First-principles data

GeBiSbSe$_4$ (Cm)
functional: HSE06
remark: doubtful: it includes the strain energy of another functional's geometry
energy relative to the Pm order with 67% unlike pairs: 2.172 meV/atom